First-principles data

r²SCAN predicts that Sn$_3$Sc$_2$TeO$_{12}$ (space group Cmm2) has a shear modulus of 95 GPa and a Young's modulus of 246 GPa.

r²SCAN predicts that ZrIBr (space group R3m) has a shear modulus of 15 GPa and a Young's modulus of 37 GPa.

r²SCAN predicts that CuCsPSe$_3$ (space group P2$_1$/c) has a shear modulus of 7 GPa and a Young's modulus of 19 GPa.

r²SCAN predicts that BaCaLa2O2F6 (space group R3m) has a shear modulus of 39 GPa and a Young's modulus of 103 GPa.

r²SCAN gives Cu15O8 (space group R-3m) a shear modulus of 7 GPa and a Young's modulus of 19 GPa.

r2SCAN+D4 gives Hf$_3$As$_2$Se$_9$ (space group P31m) a shear modulus of 15 GPa and a Young's modulus of 38 GPa.

r²SCAN gives In$_2$AgLiTe$_4$ (space group Pc) a shear modulus of 13 GPa and a Young's modulus of 33 GPa.

r²SCAN predicts that byströmite (MgSb$_2$O$_6$) has a shear modulus of 107 GPa and a Young's modulus of 270 GPa.

r²SCAN predicts that Se6S2 (space group Fddd) has a shear modulus of 3 GPa and a Young's modulus of 8 GPa.

r²SCAN gives CdInGaGeN4 (space group Pc) a shear modulus of 77 GPa and a Young's modulus of 201 GPa.

r²SCAN gives AgBi5S8 (space group C2/m) a shear modulus of 18 GPa and a Young's modulus of 48 GPa.

r²SCAN predicts that AgGa2AsS2 (space group Pnnm) has a shear modulus of 23 GPa and a Young's modulus of 63 GPa.

r2SCAN+rVV10 gives Mg$_4$Li$_4$Rb$_3$H$_5$F$_{10}$ (space group Cmmm) a shear modulus of 46 GPa and a Young's modulus of 109 GPa.

r²SCAN predicts that Zr$_4$GaN$_3$ (space group P6$_3$/mmc) has a shear modulus of 120 GPa and a Young's modulus of 298 GPa.

r²SCAN gives Zr$_2$Si (space group I4/mcm) a shear modulus of 95 GPa and a Young's modulus of 230 GPa.

r2SCAN+rVV10 predicts that AgAlP2S6 (space group P-31c) has a shear modulus of 20 GPa and a Young's modulus of 50 GPa.

r²SCAN gives TaGeAs (space group C2/m) a shear modulus of 82 GPa and a Young's modulus of 202 GPa.

r2SCAN+U gives V$_3$Mg$_2$Pb$_2$AgO$_{12}$ (space group I4$_1$/acd) a shear modulus of 45 GPa and a Young's modulus of 117 GPa.

r²SCAN predicts that Ni$_2$FeMnB$_4$ (space group Pm) has a shear modulus of 145 GPa and a Young's modulus of 360 GPa.

r2SCAN+rVV10 predicts that BiAs (space group R3m) has a shear modulus of 26 GPa and a Young's modulus of 66 GPa.

r²SCAN gives NaFe4P12 (space group Im-3) a shear modulus of 110 GPa and a Young's modulus of 263 GPa.

r²SCAN gives AlS (space group P6$_3$/mmc) a shear modulus of 16 GPa and a Young's modulus of 40 GPa.

r2SCAN+U gives Mn2InO5 (space group Pbam) a shear modulus of 62 GPa and a Young's modulus of 164 GPa.

r²SCAN gives CaGeP$_2$S$_6$ (space group P1) a shear modulus of 5 GPa and a Young's modulus of 12 GPa.